Q: What does MACE-MPA-0 (machine-learned potential) give for HfZrSnC [P6_3mc, hexagonal]?
A: The lowest optical phonon at the zone centre (negative if imaginary) is 60.66 cm⁻¹.